Sn5BiSe6 [C2/m] was studied in HSE12, where its density of states N(E) averaged over approximately E_F ± 0.4 eV equals 0.239 states/eV per atom.

Within PBEsol, TaNbNi [Fddd, No. 70] is found to have a calculated E_gap of 0.00 eV.

The point defect v_Pd⁰ (site 1 of 4) in Pt₂Pd₈Sn [P1̄, No. 2] (pure-element reservoirs, 33-atom supercell) was studied in PBEsol, where its formation energy equals 1.30 eV.

The (100) surface of RbCaF3 [P4/mbm] (12.5 Å film) was studied in r2SCAN+D3(BJ)-ATM, where its IP equals 7.68 eV.

Within SOGGA11, Co2Ag2CuRu [C2/m] is found to have a magnetic moment of 0.76 μB per atom.

Within HSE06, Sc₂In₃GaN₆ (100) [C2/m, No. 12] (d_slab = 9.6 Å) is found to have an electron affinity (EA) of 4.15 eV.

Zr substituting for Ru in RuO2 [P42/mnm] (1 in 8) was studied in r2SCAN, where its density of states N(E) averaged over approximately E_F ± 0.4 eV equals 0.590 states/eV per atom.

MnSn₄Se₅ [I4, No. 79] was studied in r2SCAN, where its mean atomic volume equals 26.5 Å³/atom.

Within PET-OMAD-S (machine-learned potential), SrPd₂Bi [Pna2₁, No. 33] is found to have a mean atomic volume of 23.0 Å³/atom.

Ti4ZnGe7 [I-4m2] was studied in HSE06, where its density of states N(E) averaged over approximately E_F ± 0.4 eV equals 0.319 states/eV per atom.

A two-dimensional structure of TiSnPtS₆ [Cm, No. 8] (2-layer slab) was studied in r2SCAN+SOC (remark: doubtful), where its electron effective mass m* equals 0.63 mₑ.

CsK₂OsO₄ [I4̄m2, No. 119] was studied in PBEsol (remark: without LO-TO splitting), where its highest Γ-point phonon frequency equals 822 cm⁻¹.

Within SevenNet-l3i5+D3(BJ) (machine-learned potential), the point defect v_Se⁰ in a sheet of Mo₂SSeTe₂ (pure-element reservoirs, 36-atom supercell) is found to have a formation energy of 2.24 eV.

The point defect v_Si⁰ in MoSi [P4/nmm, No. 129] (Mo-rich environment, 32 atoms per supercell) was studied in HSE06 (remark: doubtful: it includes the strain energy of another functional's geometry), where its formation energy equals 2.55 eV.

CuO [P42/mmc] was studied in r2SCAN+D3(BJ) (remark: doubtful: a missing or small moment may come from starting with too little spin, or none), where its density of states N(E) averaged over approximately E_F ± 0.4 eV equals 0.569 states/eV per atom.

Within PET-OMat-S (machine-learned potential), LaTl₂BiSe₄ [P2/m, No. 10] is found to have a mean atomic volume of 31.8 Å³/atom.